formula  space group  method  field gradient Vzz (Au) [×10²¹ V/m²]  field gradient's asymmetry (Au)  quadrupole coupling size (Au) [MHz]  highest NQR line (Au) [MHz]
gold diantimonide  P3̄m1, trigonal  r2SCAN+rVV10  4.03  0.00  53.2  26.6